{"compound": "amorphous SiO2 with 4.1 OH per nm²", "system": "MoF6 adsorbed on a full inhibitor layer of acetylacetone (enol) (bound by Hacac → C5H7O2* + H*; 0.7 per nm²), 1.45 nm² cell, gas at 10 Pa", "method": "transition-state theory on rev-vdW-DF2//r2SCAN+rVV10", "remark": "not checked against measurements; one patch of a glass that a learned potential made; the slab has a lower form; with estimated vibrations", "log10 θ_mol,eq (fractional, non-reactive) at 400 °C": -7.8}
{"compound": "amorphous Si3N4 surface with 4.3 F atoms and 4.3 NH groups per nm²", "system": "aniline adsorbed, surface cell area 1.16 nm², p = 10 Pa", "method": "transition-state theory on ωB97M-V//r2SCAN+rVV10", "remark": "not checked against measurements; one patch of a glass that a learned potential made; the slab has a lower form", "log10 θ_mol,eq (fractional, non-reactive) at 250 °C": -5.9}
{"compound": "bare ruthenium(0001)", "system": "HfCl4 adsorbed on a full inhibitor layer of methanesulfonic acid (bound by MeSO3H → CH3SO3* + ½ H2; 5.7 per nm²), less one molecule per cell,, surface cell area 1.57 nm², p = 10 Pa", "method": "transition-state theory on optB88-vdW//r2SCAN+rVV10", "remark": "not checked against measurements; a better pose may have been missed; the inhibitors move aside, over an unknown barrier; with estimated vibrations", "log10 θ_mol,eq (fractional, non-reactive) at 250 °C": 0.0}
{"compound": "chlorinated monoclinic HfO2(-111) surface with 2.3 terminal and 6.9 bridging Cl atoms per nm²", "system": "HfCl4 adsorbed, surface cell area 1.31 nm², p = 10 Pa", "method": "transition-state theory on HSE06-D3(BJ)//r2SCAN+rVV10", "remark": "not checked against measurements; includes the strain of a crowded layer", "log10 θ_mol,eq (fractional, non-reactive) at 250 °C": -5.8}
{"compound": "bare tungsten(110)", "system": "dimethylbis(methylcyclopentadienyl)hafnium adsorbed on a full inhibitor layer of aniline (bound by aniline → C6H6N* + ½ H2; 2.0 per nm²), surface cell area 1.48 nm², p = 10 Pa", "method": "transition-state theory on r2SCAN+rVV10", "remark": "not checked against measurements; with estimated vibrations", "log10 θ_mol,eq (fractional, non-reactive) at 250 °C": -4.5}